DFT results

Task: estimate the DD-RSH-CAM result for a cadmium-for-hafnium substitution (Cd_Hf) in ferroelectric orthorhombic hafnium(IV) oxide (remark: this charge state isn't settled).
Answer: closest cadmium–oxygen distance, charge state +2 2.15 Å and Cd off-site displacement, q = +2 0.12 Å

Task: estimate the DFT-r2SCAN result for a Zn atom (bonded to 5 O; to 4 O without the defect; 2.46 Å from the defect) at interstitial H (charge -1; as a hydroxyl; nearest metals Zn at 2.5 Å, In at 2.8 Å, In at 2.8 Å, Ga at 3.0 Å and Ga at 3.1 Å) in amorphous In-Ga-Zn oxide (In:Ga:Zn = 4:1:1) (remark: not checked against measurements; a learned potential made the glass; it may ionize in a larger cell; metals trap two of the electrons, and in HSE06 such forms are almost never as stable as charge +1; without the cell's charged background, about 0.2 eV higher per unit of positive charge; with the core hole its sign may differ).
Answer: initial-state ΔBE(Zn 1s) vs. the Zn mean in the defect-free film -0.22 eV and initial-state ΔBE(Zn 1s) vs. the same atom without the defect 0.06 eV

Task: estimate the HSE06 + transition-state theory with r2SCAN prefactors result for hydrogen interstitial defect in amorphous In-Ga-Zn oxide of metal composition In:Ga:Zn = 1:4:1 (174-atom cell, configuration 3) (remark: a learned potential made the glass; the activation energy is too high, to judge by measurements).
Answer: E_a of defect diffusion in charge state +1, 100–400 °C 1.31 eV and common logarithm of the pre-exponential diffusion constant D₀ in cm² s⁻¹, charge state +1, 100 to 400 °C -1.8

Q: What does unimolecular rate theory on ωB97M(2)//PBE0-D3(BJ) give for gaseous BCl3 (10 Pa in a N₂ background of 100 Pa) (remark: the same calculation in ωB97M-V missed its lab check on main-group rates)?
A: The log10 of the upper limit to the total single-step unimolecular decomposition rate in s⁻¹ at 100 °C is -55.4, the log10 of the upper limit to the total single-step unimolecular decomposition rate in s⁻¹ at 200 °C is -41.0, the log10 of the upper limit to the total single-step unimolecular decomposition rate in s⁻¹ at 300 °C is -31.6 and the log10 of the upper limit to the total single-step unimolecular decomposition rate in s⁻¹ at 400 °C is -25.1.

Task: estimate the transition-state theory on optB88-vdW//r2SCAN+rVV10 result for the reaction O-[C4H12NSi]* + MoCl5 → O-MoCl4* + [C4H12NSi]Cl at a full inhibitor layer of bis(dimethylamino)dimethylsilane (bound by SiMe2(NMe2)2 + H* → SiC4H12N* + C2H7N; 1.8 per nm²) on OH-terminated amorphous Al₂O₃ (7.2 OH nm⁻²) (surface cell area 1.11 nm², p = 10 Pa) (remark: not checked against measurements; an unconfirmed saddle; one patch of a glass that a learned potential made; other bonds change too; the slab has a lower form; with estimated vibrations).
Answer: base-10 logarithm of the unimolecular rate constant from the adsorbed state in s⁻¹ at 400 °C 2.1

Q: What does scalar-relativistic MP2 give for an isolated C⁰–Cl⁰ atom pair (lowest electronic state found, classical scattering, repulsive part of the potential, vs. center-of-mass energy) (remark: not checked against measurements)?
A: The σ_MT(E = 100 eV) is 2.01 Å², the σ_MT(E = 300 eV) is 1.06 Å², the σ_MT(E = 1000 eV) is 0.423 Å² and the σ_MT(E = 3000 eV) is 0.161 Å².

Task: estimate the r2SCAN+rVV10 result for monoclinic (P21/c) Hf0.5Zr0.5O2 with Nb on 6.25% of the cation sites and N on 3.12% of the anion sites (stress-free, one quasi-random Hf15Zr15Nb2O62N2 cell) (remark: not checked against measurements).
Answer: short lattice constant of the pseudocubic cell 5.106 Å, intermediate pseudo-cubic cell parameter 5.190 Å and longest edge of the pseudocubic cell 5.289 Å

Q: What does harmonic transition-state theory on rev-vdW-DF2 give for CCCC* dissociation to 2 C2* on the Al/Ni termination of NiAl(110) (remark: this method missed its lab check on barriers)?
A: The log10(k_f/s⁻¹) at 200 °C is 5.9, the log10(k_f/s⁻¹) at 300 °C is 7.0, the log10(k_f/s⁻¹) at 400 °C is 7.8 and the log10(k_rev/s⁻¹) at 300 °C, per site at unit coverages is 1.6.

Task: estimate the ωB97M-V/SMD//B3LYP-D4 result for the first transition state in the aqueous cleavage of the Si-Si bond of SiH2(OH)-Si(SiH3)3 (a cluster model of silicon) by HF (3 further explicit waters, etchant at 1 mol/L, associative path; at this point: Si-F forms and 2 H transfers).
Answer: WBI(Si–Si_leaving) 0.90, IAO atomic charge at the Si centre 0.94 e, IAO atomic charge on the departing Si atom -0.24 e and bond order (Wiberg) of the nascent Si–F bond 0.31

Q: What does HSE06 on r2SCAN geometries give for an extra Al atom in amorphous Zr2Al2O7 (charge +3, mean over cells) (remark: not checked against measurements; a learned potential made the glass)?
A: The barrier to diffuse 10 Å from its lowest-energy site is 3.48 eV.

Q: What does r2SCAN+rVV10 give for ZrO₂ (polar orthorhombic, No. 29) doped with Ca and Ta on 3.12% and 6.25% of the cation sites respectively (zero stress, single Zr₂₉Ta₂CaO₆₄ SQS, single domain, axis 1 ∥ long axis, axis 3 ∥ P (fluorite reference)) (remark: not checked against measurements)?
A: The d33 is -2.6 pm/V, the d31 is -2.8 pm/V, the d32 is -3.0 pm/V, the d15 is -2.7 pm/V, the d24 is 8.8 pm/V and the d33,f with in-plane substrate clamping, along c is -4.41 pm/V.

Q: What does r2SCAN on HSE06 geometries give for a tungsten interstitial (Wᵢ) in diamond cubic elemental silicon (charge +1, spin 1/2, about C3v symmetry, nucleus: W with 10 Si at 2.43 to 2.79 Å, part of the defect and with the most spin) (remark: transition-metal guests' couplings missed their lab check; sensitive to the k-mesh; rough, as it's sensitive to the k-mesh; the orbital term is left out, and may be large; the isotropic part lacks core polarization; in a test radical the isotropic part was over 25% off the all-electron value)?
A: The dipolar hyperfine constant T(¹⁸³W) (A∥ = A_iso + 2T) is 5.10 MHz.

Q: What does DFT-r2SCAN give for polar orthorhombic (Pca21) ZrO₂ with Zn on 6.25% of the cation sites and compensating vacancies on 3.12% of the O sites (fully relaxed at zero stress, one Zr₃₀Zn₂O₆₂ special quasirandom structure, uniform switching path that exchanges the polar and spacer layers) (remark: the same calculation in r2SCAN+rVV10 missed its lab check; real films switch at far lower fields)?
A: The intrinsic E_c from the steepest slope of the path (forward) is 5.5 MV/cm and the intrinsic coercive field from the maximum slope of the switching path, backward is 1.9 MV/cm.

Q: What does optB88-vdW//rev-vdW-DF2 give for the dissociation of adsorbed CH₂CH into adsorbed C₂H₂ and H on the Al/Co-terminated CoAl(110) surface (remark: the same calculation in rev-vdW-DF2 missed its lab check)?
A: The forward activation barrier from the adsorbed reactant is 0.52 eV.

Q: What does r2SCAN+rVV10 give for an unsupported 5-cation-layer (111) slab cleaved from ferroelectric o-ZrO₂ (Pca21) (polarization along c, H₂O adsorbed on both sides, 5 per side per 46 Å² surface cell) (remark: not checked against measurements)?
A: The bulk energy of the parent phase with respect to monoclinic P21/c bulk is 34.8 meV per cation.

Q: What does DFT-r2SCAN give for an O atom (bonded to 1 Ga and 3 Zn; 2.90 Å from the defect) at an O vacancy holding one H (charge +1; as H on metal; the missing O was bonded to 1 In and 3 Zn; nearest metals Zn at 1.7 Å, Zn at 1.9 Å, In at 2.2 Å, Zn at 2.5 Å and Ga at 3.6 Å) in amorphous In-Ga-Zn oxide (In:Ga:Zn = 1:1:4) (remark: not checked against measurements; a learned potential made the glass; without the cell's charged background, about 0.2 eV higher per unit of positive charge; with the core hole its sign may differ)?
A: The initial-state ΔBE(O 1s) vs. the O mean in the defect-free film is 0.18 eV and the initial-state ΔBE(O 1s) vs. the same atom without the defect is 0.08 eV.

Task: estimate the ωB97M-V//ωB97X-D3(BJ) result for Cl⁻ formation from gas-phase GeF₂Cl⁻ by neutral loss of GeF₂ (remark: not checked against measurements).
Answer: energy of dissociation at 0 K 1.82 eV

Task: estimate the r2SCAN+rVV10 result for one Ar atom in amorphous HfSiO4 (at one cell's bottleneck, in a ring of 2 Hf, 6 Si and 8 O atoms, centred 1.48 Å from the nearest atom of the undisturbed glass, closest contact Ar to O 2.48 Å, at the transition state) (remark: a learned potential made the glass; bonds of the glass change).
Answer: argon partial charge from Bader analysis 0.00 e, max. glass-atom displacement 1.32 Å, distortion energy of the glass matrix 0.77 eV and host distortion energy retained after the gas is removed 0.26 eV

Q: What does ωB97X-D3(BJ) give for gaseous VCl3(OEt)⁺ (singlet, cation of: trichloro(ethoxo)vanadium)?
A: The energy of zero-point vibrations is 2.069 eV.

Q: What does ωB97X-D3(BJ) give for the gas-phase reaction SiCl(CH3)3 + Si(OH)3(Si(OH)3) → Si(CH3)3(Si(OH)3) + SiCl(OH)3 (second reactant: a molecular model of an oxygen vacancy, which is an Si-Si bond; surface modeled: silica)?
A: The Si-Si distance (new bond in the first product) is 2.32 Å, the Si-Si Mayer bond order (new bond in the first product) is 0.89, the Hirshfeld partial charge on Si at the reaction center of the first product is 0.29 e, the r_Si–Cl (new bond in product 2) is 2.06 Å, the MBO of the newly formed Si–Cl bond in product 2 is 1.13 and the Hirshfeld charge at the Si center of the second product is 0.52 e.

Q: What does r2SCAN+rVV10 give for (1-ethyl-1,4-cyclohexadiene)(ethylbenzene)ruthenium adsorbed on amorphous WO3 with 4.1 OH per nm² (a model of tungsten's native oxide) (1.46 nm² cell) (remark: an electron probably moves on adsorption; crowded by its periodic images; may be too low, as electrons probably enter the slab's coarsely sampled conduction band; one patch of a glass that a learned potential made; the adsorbed molecule is an ion)?
A: The Δμ per cell on adsorption (positive for positive end outward) is 1.31 e Å and the ZPVE contribution to the adsorption energy is 0.04 eV.

Q: What does r2SCAN+rVV10 give for La,F-codoped polar orthorhombic Hf₀.₅Zr₀.₅O₂ (Pca2₁) with La on 6.25% of cation sites and F on 3.12% of anion sites (fully relaxed at zero stress, one Hf₁₅Zr₁₅La₂O₆₂F₂ special quasirandom structure, uniform switching path that exchanges the polar and spacer layers) (remark: not checked against measurements)?
A: The energy of the polarization-reversed state with respect to the starting state, for a fixed dopant arrangement is 31.7 meV per formula unit and the P_sp (half the switching charge along c) is 48.9 μC cm⁻².

Q: What does rev-vdW-DF2 give for CH3C(CH)CH adsorbed on Si-terminated Mo3Si(110)?
A: The net charge of the adsorbed species by Bader analysis is -1.50 e, the work-function difference between the surface with and without the adsorbate, one adsorbate per 1.35 nm² is -0.46 eV and the wavenumber of the stiffest harmonic adsorbate mode is 3032 cm-1.

Task: estimate the DFT-PBEsol result for wurtzite GaN co-doped with Mg (8.33% of cation sites) and Ti (8.33% of cation sites) (σ = 0, monodomain, single SQS configuration, Ga₄₀Mg₄Ti₄N₄₈) (remark: not checked against measurements).
Answer: 33 component of the piezoelectric stress tensor e 0.97 C m⁻², 31 component of the piezoelectric stress tensor e -0.43 C m⁻², 15 component of the piezoelectric stress tensor e -0.26 C m⁻² and effective piezoelectric stress coefficient e31,f of a clamped film -0.73 C m⁻²